Computed values

At the r2SCAN on r2SCAN+rVV10 geometries level, a surface Si atom (bonded to 3 Si, and to Cu of the adsorbate; 0.1 Å below the adsorbate-free surface's top heavy atom) beside the adsorbed product of the step Si-H* + Cu(acac)2 → Si-Cu(acac)* + Hacac on H-terminated Si(100)-(2×1) (one H per dimer atom) (coverage = 0.85/nm2) (remark: the product may have lower forms) shows a Si Bader charge (ground state) of 0.10 e, a final-state Bader charge of Si, including the core-hole charge of -1.11 e, a m_spin at the Si site (ground state) of 0.16 μB and a local spin moment of Si in the presence of the core hole of 0.12 μB.
At the DFT-r2SCAN level, an O atom (bonded to 1 In and 2 Ga; 3.24 Å from the defect) at an O vacancy holding one H (charge -1; as H on metal; the missing O was bonded to 2 In and 1 Zn; nearest metals In at 1.8 Å, In at 1.9 Å, Zn at 2.2 Å, Ga at 3.3 Å and Zn at 3.5 Å) in a-InGaZnO4 obtained at a quenching rate of 3 K ps⁻¹ (remark: not checked against measurements; a learned potential made the glass; it may ionize in a larger cell; metals trap two of the electrons, and in HSE06 such forms are almost never as stable as charge +1; without the cell's charged background, about 0.2 eV higher per unit of positive charge; with the core hole its sign may differ) shows a ΔEB(O 1s, initial state) with respect to the pristine-film O average of -0.25 eV and an O 1s binding energy shift in the initial-state approximation, relative to the same atom without the defect of 0.02 eV.
According to r2SCAN ΔSCF on r2SCAN+rVV10 geometries, a C atom (bonded to 3 F and C; one of 2 alike) of intact adsorbed hexafluoroacetylacetone (enol) on bare In0.5Ga0.5As(110) surface (coverage = 0.69/nm2) (remark: its lab check passed, but had no case like this; the alloy is an ordered stand-in; less sure, as electrons probably drifted into a level that the hole pulls down) has an EB(C 1s) (adsorbate-free surface E_vac = 0, calibrated to one experimental line) of 296.67 eV.
At the PBEsol ΔSCF on r2SCAN+rVV10 geometries level, a Cl atom (bonded to 3 Rh of the surface; one of 2 alike) of reacted WOCl4 (split into Cl2OW (on Rh) and 2 × Cl (on Rh)) on bare Rh(111) (coverage 1.01 per nm²) (remark: not checked against measurements; other products may be lower) shows a Cl 2p3/2 binding energy shift relative to Cl bonded to W in gas-phase WOCl4 (work function of the adsorbate-free surface added) of -2.02 eV.
According to DFT-r2SCAN, the recoil ejection of Br from the surface of (110) surface of copper, initially bare, with 11.2 bromine atoms added per square nanometer (outward normal impulse on the bromine atom, bound to the surface via 4 copper neighbors and recessed 2.79 Å from the highest atom, 0.72 nm² simulation cell at 0 K) (remark: this method missed its lab check on differences between elements' cohesive energies) has a ΔE for removal of neutral Br to infinity (all atoms frozen) of 3.37 eV.
At the DFT-r2SCAN level, an O atom (bonded to 3 In; to 3 In and 1 Zn without the defect; 3.51 Å from the defect) at an O vacancy holding one H (charge +1; as H on metal; the missing O was bonded to 2 Ga and 1 Zn; nearest metals Ga at 1.7 Å, Zn at 2.2 Å, Ga at 2.9 Å, Ga at 3.0 Å and Zn at 3.3 Å) in amorphous In-Ga-Zn oxide (In:Ga:Zn = 1:2:1) (remark: not checked against measurements; a learned potential made the glass; includes a lasting rearrangement of the glass; without the cell's charged background, about 0.2 eV higher per unit of positive charge; with the core hole its sign may differ) shows a ΔEB(O 1s, initial state) with respect to the pristine-film O average of -0.38 eV and an O 1s binding energy shift in the initial-state approximation, relative to the same atom without the defect of -0.67 eV.
At the DFT-r2SCAN level, H interstitial (H_i) near the interface, o-Hf0.5Zr0.5O2(100) on a-Al2O3 (2.1 Å into the amorphous Al2O3 from interface 2, bonded to 1 O at charge +1, bonded to 1 Al at charge -1, Fermi level at the VBM of orthorhombic Hf0.5Zr0.5O2, against H2 molecules) (remark: one site in one model; not checked against measurements) shows a ΔHf (q = +1) of -2.49 eV, a ΔHf (q = 0) of 2.28 eV and a ΔHf (q = -1) of 3.74 eV.
At the LAK on r2SCAN geometries level, an In atom (bonded to 5 O; 3.67 Å from the defect) at an O vacancy holding one H (charge -1; as H on metal; the missing O was bonded to 4 In; nearest metals In at 1.9 Å, In at 2.1 Å, In at 2.4 Å, In at 2.9 Å and Ga at 3.5 Å) in amorphous In-Ga-Zn oxide (In:Ga:Zn = 3:2:1) (remark: such values missed their lab check, which had only other elements; a learned potential made the glass; it may ionize in a larger cell; metals trap two of the electrons, and in HSE06 such forms are almost never as stable as charge +1) shows a ¹¹⁵In NQCC (C_Q) of 257 MHz.
At the PBEsol ΔSCF on r2SCAN+rVV10 geometries level, an I atom (bonded to Zr of the surface; accepting an H bond from O) of reacted HI (split into I (on Zr) and H (on O)) on bare monoclinic ZrO2(-111) (coverage 0.75 per nm²) (remark: its lab check passed, but had no case like this; other products may be lower) shows an EB(I 3d5/2) (adsorbate-free surface E_vac = 0, calibrated to one experimental line) of 624.11 eV.
At the HSE06 on r2SCAN geometries level, a metal with a share of the trapped electrons at an O vacancy holding one H (charge -1; with two electrons trapped on metals) in amorphous ternary oxide containing indium and gallium in a mole ratio of 1 to 5 (remark: such values missed their lab check; a learned potential made the glass; some sites may ionize in a larger cell; some sites aren't minima in HSE06; some sites include a lasting rearrangement of the glass; most sites are probably less stable than at charge +1) shows a mean absolute quadrupolar coupling constant C_Q (e²qQ/h) of ⁷¹Ga over the 6 sites with 4 O neighbours of 18.4 MHz.
At the DFT-HSE06 level, magnesium-site rhenium in rock salt magnesia (charge +2, spin 3/2, about Oh symmetry, nucleus: Mg with 6 O at 2.05 to 2.15 Å, 3.04 Å from the atom with the most spin, mean of 12 alike) (remark: the isotropic part lacks core polarization) shows a ²⁵Mg isotropic hyperfine coupling constant of -0.52 MHz and an axial component b of the ²⁵Mg hyperfine tensor (A∥ = A_iso + 2b) of -0.16 MHz.
According to r2SCAN+rVV10 on rescaled r2SCAN geometries, interstitial argon in zirconium disilicide (space group Cmcm) (alternative low-energy site, Ar kicks out a host Si atom and occupies its site, coordinated by 2 Zr and 7 Si, 0.66 Å from the nearest ideal Si position, with host Si displaced off-lattice) (remark: not checked against measurements) has a ZPE-uncorrected site energy measured from the r2SCAN-preferred argon site (coordination of 2 Zr and 7 Si, host silicon displaced off the lattice sites) of 0.03 eV.
At the DFT-r2SCAN level, the hafnium–germanium complex (Hf_{Al}–Ge_{Al}) in w-aluminium nitride (charge state 0) shows a ⟨q_Bader⟩ over 2 N atoms at 3.0 Å from the defect centre of -2.17 e, a Bader charge on a single N atom at 3.4 Å from the defect centre of -2.23 e, a ⟨q_Bader⟩ over 2 Al atoms at 3.4 Å from the defect centre of 2.41 e, a Bader charge on a single Al atom at 3.7 Å from the defect centre of 2.44 e, a Bader charge on a single Al atom at 3.9 Å from the defect centre of 2.42 e and a ⟨q_Bader⟩ over 2 N atoms at 4.2 Å from the defect centre of -2.40 e.
According to rev-vdW-DF2, an ordered monolayer of the phosphonic acid C18H39O3P (R-PO(OH)2 → RPO3* + H2, R = octadecyl) on adsorbate-free Ru(0001) surface (packing density 4.54 molecules/nm², 2 per supercell) has a number of gauche defects in the tails of 0 per cell, a number of adsorbate–surface bonds averaged over the molecules of 3 per molecule and an average O–Ru bond length (molecule–surface) of 2.04 Å.
At the r2SCAN with semicore states level, an O atom (bonded to 2 In and 1 Ga at 1.84 to 2.14 Å) in amorphous In-Ga oxide (In:Ga = 1:1) (defect-free, quenched sample 7) (remark: such values missed their lab check; a learned potential made the glass) shows a C_Q(¹⁷O) of 5.28 MHz.
According to r2SCAN with semicore states, an O atom (bonded to 4 In at 2.13 to 2.29 Å) in In-Ga-Zn oxide (amorphous, 3:1:1 metal atomic ratio) (non-defective cell, melt-quench realization 6) (remark: such values missed their lab check; a learned potential made the glass) has a C_Q(¹⁷O) of -3.22 MHz.
At the ωB97M-V/C-PCM//B3LYP-D4 level, the aqueous cleavage of the Si-Si bond of SiH(SiH3)2-SiH3 (a cluster model of silicon) by water (1 further explicit water, in pure water, direct path with no adduct) (remark: this method missed its lab check; the change with temperature is unreliable; a structure keeps a stray imaginary mode) shows a log₁₀(k_TST/s⁻¹) per bond (pure H₂O, 80 °C) of -12.8 and a log₁₀(k_TST/s⁻¹) per bond (pure H₂O, 160 °C) of -9.3.
At the rev-vdW-DF2 level, the reaction MoH2Cp2* → MoHCp2* + H* on Mo/Si-terminated tetragonal MoSi2(110) (remark: this method puts whole depositions too far uphill) shows a ΔrE for separately adsorbed species of 0.33 eV.
At the DD-PBE0 on HSE06 geometries level, the yttrium–aluminum complex (Y_{Hf}–Al_{Hf}) in ordered Hf0.5Zr0.5O2 (space group Pc) (polar orthorhombic phase, Hf and Zr in alternate (001) planes, charge -1, spin 1/2, about C1 symmetry, nucleus: Al with 6 O at 1.90 to 2.01 Å, part of the defect, 1.9 Å from the atom with the most spin) (remark: this charge is never the stable one; the isotropic part lacks core polarization) shows an a_iso(²⁷Al) of -29.1 MHz and a ²⁷Al dipolar hyperfine coupling b (A∥ = a_iso + 2b) of 0.92 MHz.
At the optB88-vdW on rev-vdW-DF2 geometries level, an ordered monolayer of the thiol C12H23F3S (R-SH → RS* + ½ H2, R = 12,12,12-trifluorododecyl) on adsorbate-free Ni(111) surface (packing density 4.81 molecules/nm², 1 per supercell) (remark: not checked against measurements; uncertain by about 0.2 μB) shows a change in slab spin moment due to the molecular overlayer (ferromagnetic state) of -0.5 μB per molecule.
According to DFT-PBEsol, trinickel aluminide (space group Pm-3m) (ordered fcc (L1_2), tensile axis ∥ [100], σij = 0 except for the axial component) (remark: not checked against measurements; in PBEsol an instability sets in before the peak) has an ε_eng at peak tensile stress of 35 %.
According to LAK on r2SCAN geometries, SiGe (space group F-43m) doped with 7.3×10²⁰ cm⁻³ V occupying 3.12% of the Si sublattice (neutral dopants arranged periodically in an ordered alloy, fixed undoped r2SCAN cell, without spin-orbit interaction) (remark: not checked against measurements) has a L-valley energy relative to the conduction band minimum in the undoped host of 0.451 eV and a dopant-induced change in the L-valley offset from the conduction band edge of 0.008 eV.
At the harmonic transition-state theory on RPBE//rev-vdW-DF2 level, CH3CH2CCHCHCHCH* → CH3CH2CCHCCHCH* + H* on Co/Si-terminated CoSi2(110) shows a log10 kf(200 °C) in s⁻¹ of 11.5, a log10 kf(300 °C) in s⁻¹ of 11.9, a log10 kf(400 °C) in s⁻¹ of 12.2 and a log10(k_rev/s⁻¹) at 300 °C, per site at unit coverages of 4.1.
At the r2SCAN with semicore states level, a Zn atom (bonded to 4 O at 1.90 to 2.05 Å) in amorphous In-Zn oxide (In:Zn = 2:1) (defect-free, quenched sample 7) (remark: such values missed their lab check; a learned potential made the glass) shows an electric quadrupole interaction constant C_Q(⁶⁷Zn) of 35.8 MHz.